Simulation summary

Calculations on the (101) surface of MgZr3Co2 (P4/mmm) (5.9 Å film) with DFT-r2SCAN (remark: doubtful) yield an E_vac − EF of 3.78 eV.
With HISS, we obtain for a (100) film of Ni₅Ge (approx. thickness 11 Å, Pd instead of the outermost Ni) (remark: doubtful) an E_vac − EF of 4.36 eV.
Calculations on a (101) film of NbPd (thickness ≈ 9 Å, indexed as {111} in the underlying cubic cell, Mn substituted for the outermost Nb) with DFT-r2SCAN yield an E_vac − EF of 4.14 eV.
Calculations on a (100) film of TiPd (approx. thickness 11 Å, Ni instead of the outermost Pd) with DFT-HSE06 yield an E_vac − EF of 3.99 eV.
With HSE12, we obtain for Ca₃Pd₂Au(110) surface (#123) (4.9 Å thin film) an E_vac − EF of 2.62 eV.
Calculations on Ti₂Ni(001) surface (#139) (14.4 Å thin film) with DFT (LDA) (remark: doubtful) yield an E_vac − EF of 4.11 eV.
With DFT-HSE06, we obtain for Au₈Ge(110) surface (#139) (6.2 Å thin film) an E_vac − EF of 5.08 eV.
Calculations on a (110) film of LaCu₂ (with a thickness of about 13 Å) with vdW-DF-cx yield an E_vac − EF of 2.73 eV.
With TM, we obtain for CaLaPd₄Ga₂(112̄0) surface (#187) (4.4 Å thin film) an E_vac − EF of 3.40 eV.
Calculations on ZrIrCoZn(110) surface (#216) (10.8 Å thin film) with HISS+SOC yield an E_vac − EF of 4.08 eV.
Calculations on the (110) surface of HfCoNiIn (F-43m) (6.6 Å film) with DFT-r2SCAN (remark: doubtful) yield an E_vac − EF of 4.35 eV.
Calculations on the (100) surface of NiSnSb (Pmn21) (10.3 Å film) with DFT-r2SCAN yield an E_vac − EF of 4.45 eV.
With DFT-r2SCAN, we obtain for a (0001) film of V₂Ru (thickness ≈ 13 Å, indexed as {111} in the underlying cubic cell, Ta substituted for the outermost V) an E_vac − EF of 3.47 eV.
With rev-vdW-DF2, we obtain for La₂PdGe₂(010) surface (#12) (6.6 Å thin film) an E_vac − EF of 3.42 eV.
With SOGGA, we obtain for Nb₂FeGa₃(101̄0) surface (#194) (8.7 Å thin film) an E_vac − EF of 4.00 eV.
With r2SCAN+SOC, we obtain for the (100) surface of BaGa4 (I4/mmm) (6.8 Å film) an E_vac − EF of 3.70 eV.
Calculations on a (001) film of ScPdGa (approx. thickness 8 Å, In instead of the outermost Ga) with DFT-r2SCAN yield an E_vac − EF of 4.44 eV.
Calculations on Ir₂PdSi₂(100) surface (#127) (17.5 Å thin film) with mBEEF yield an E_vac − EF of 5.21 eV.
Calculations on the (100) surface of AgF3 (Pnma) (8.6 Å film) with SOGGA yield an E_vac − EF of 8.52 eV.
With DFT-HSE06, we obtain for the (11-20) surface of HfPd4Al3 (R-3m) (8.8 Å film) an E_vac − EF of 4.47 eV.
With WC, we obtain for a (110) film of InGaBi₂ (~13 Å thick, indexed on the ordered crystal's axes) an E_vac − EF of 4.07 eV.
Calculations on MoCu(110) surface (#123) (9.1 Å thin film) with HISS yield an E_vac − EF of 3.98 eV.
With HISS, we obtain for HfTaNb(100) surface (#107) (6.7 Å thin film) an E_vac − EF of 3.36 eV.
With DFT-HSE06, we obtain for PdSn₄(101) surface (#125) (8.5 Å thin film) an E_vac − EF of 4.21 eV.
Calculations on LaPd₅Al₂(100) surface (#139) (10.4 Å thin film) with DFT-PBEsol yield an E_vac − EF of 4.18 eV.
With HISS, we obtain for Nb₄NiInC₂(112̄0) surface (#187) (6.2 Å thin film) an E_vac − EF of 3.52 eV.
Calculations on LaCuIn(101̄0) surface (#189) (6.4 Å thin film) with AM05 yield an E_vac − EF of 2.06 eV.
With DFT (LDA), we obtain for a sheet of SbP (R3m) (2 layers) (remark: doubtful) an E_vac − EF of 4.04 eV.
With DFT-HSE06, we obtain for the (010) surface of Sr3Mg2Au3Sn (Amm2) (13.5 Å film) an E_vac − EF of 2.79 eV.
With DFT-r2SCAN, we obtain for TiAl₅(010) surface (#65) (12.5 Å thin film) an E_vac − EF of 4.32 eV.
With rVV10, we obtain for TaIrZn₂(110) surface (#216) (6.5 Å thin film) an E_vac − EF of 4.75 eV.
With DFT-PBEsol, we obtain for the (101) surface of WFe5Al4 (P4/mmm) (5.6 Å film) an E_vac − EF of 4.17 eV.